DFT results

Within r2SCAN, substitutional carbon paired with substitutional silicon in germanium-I (at the measured lattice, charge 0) is found to have a Bader charge of Ge (mean over 3 atoms 2.6 Å from the defect's centre) of 0.32 e, a Bader charge of Ge (mean over 3 atoms 3.0 Å from the defect's centre) of -0.08 e, a Bader charge of Ge (mean over 6 atoms 4.0 Å from the defect's centre) of -0.01 e, a Bader charge of Ge (mean over 2 atoms 4.2 Å from the defect's centre) of -0.01 e, a Bader charge of Ge (mean over 2 atoms 4.8 Å from the defect's centre) of -0.01 e and a Bader charge of Ge (mean over 3 atoms 5.1 Å from the defect's centre) of 0.01 e.